We ran WC on hexagonal AuAl [No. 187] and found that its average DOS within approximately ±0.2 eV of the Fermi level is 0.283 states/eV per atom and its Fermi velocity averaged over the Fermi surface is 11.64 10⁵ m/s.
When Hf4Zr [I4/m] (on the lattice of Sc4Zr) is calculated with HSE06, the average DOS within approximately ±0.2 eV of the Fermi level is 1.044 states/eV per atom.
We ran PBEsol on rhombohedral BaNiSn₂ [No. 166] (at the lattice parameters of BaPdSn₂) and found that its average DOS within approximately ±0.2 eV of the Fermi level is 0.430 states/eV per atom, its Fermi velocity averaged over the Fermi surface is 5.301 10⁵ m/s, its polarization-averaged intraband plasma energy is 3.652 eV, its ωp (basal plane) is 4.048 eV, its Drude plasma energy ħω_p along the c axis is 2.691 eV and its ρ0λ averaged over transport directions is 22.21 10⁻¹⁶ Ω m².
We ran WC on orthorhombic WIr [No. 65] and found that its average DOS within approximately ±0.2 eV of the Fermi level is 0.724 states/eV per atom and its Fermi velocity averaged over the Fermi surface is 4.091 10⁵ m/s.
When HfTi2O [Cmmm] is calculated with LDA, the average DOS within approximately ±0.2 eV of the Fermi level is 0.508 states/eV per atom and the Fermi velocity averaged over the Fermi surface is 3.390 10⁵ m/s.
We ran PBEsol on hexagonal ZrSe [No. 187] (at the lattice parameters of ZrTe) and found that its average DOS within approximately ±0.2 eV of the Fermi level is 0.155 states/eV per atom and its Fermi velocity averaged over the Fermi surface is 2.704 10⁵ m/s.
We ran HSE06 on tetragonal Pt₃Cu [No. 139] (at the lattice parameters of Co₃Cu) and found that its average DOS within approximately ±0.2 eV of the Fermi level is 0.638 states/eV per atom and its Fermi velocity averaged over the Fermi surface is 4.993 10⁵ m/s.
When CaLuGaSi [Amm2] (on the lattice of CaLaGaSi) is calculated with vdW-DF, the average DOS within approximately ±0.2 eV of the Fermi level is 0.706 states/eV per atom.
When tetragonal TaRhNiCu [No. 119] is calculated with r2SCAN, the average DOS within approximately ±0.2 eV of the Fermi level is 0.438 states/eV per atom and the Fermi velocity averaged over the Fermi surface is 4.868 10⁵ m/s.
When orthorhombic W₅Ag [No. 65] is calculated with HSE06, the average DOS within approximately ±0.2 eV of the Fermi level is 0.537 states/eV per atom.
When CaLa2Au [R-3m] is calculated with HSE06, the average DOS within approximately ±0.2 eV of the Fermi level is 1.149 states/eV per atom, the Fermi velocity averaged over the Fermi surface is 2.556 10⁵ m/s, the arithmetic mean of the Voigt and Reuss shear moduli is 5.95 GPa, the Hill-averaged Young's modulus is 16.28 GPa, the single-crystal elastic constant C11 is 29.62 GPa and the single-crystal elastic constant C12 is 16.03 GPa.
We ran vdW-DF-cx on orthorhombic PtPd [No. 59] and found that its average DOS within approximately ±0.2 eV of the Fermi level is 1.943 states/eV per atom and its Fermi velocity averaged over the Fermi surface is 2.644 10⁵ m/s.
We ran PBEsol on Ta2ZrMoP4 [Pmm2] and found that its average DOS within approximately ±0.2 eV of the Fermi level is 0.253 states/eV per atom, its arithmetic mean of the Voigt and Reuss shear moduli is 117.8 GPa, its Hill-averaged Young's modulus is 294.9 GPa, its VRH Poisson's ratio is 0.252, its polycrystalline longitudinal sound velocity is 6.322 km/s and its aggregate shear-wave velocity VS is 3.643 km/s.
When trigonal SnSe (tin(II) selenide) [No. 156] ((0001)-plane biaxial strain: -1.2%) is calculated with rMS-RPBEl, the average DOS within approximately ±0.2 eV of the Fermi level is 0.053 states/eV per atom.
When Ni3CuN [Pm-3m] is calculated with HSE12, the average DOS within approximately ±0.2 eV of the Fermi level is 0.397 states/eV per atom.
We ran PBEsol on Sc2B [R-3m] (on the lattice of Y2B) and found that its average DOS within approximately ±0.2 eV of the Fermi level is 1.024 states/eV per atom and its Fermi velocity averaged over the Fermi surface is 1.977 10⁵ m/s.